intermetallic Ni3Fe in I4/mmm by EAM (force field) => E − E(Pmmn) -27.89 meV/atom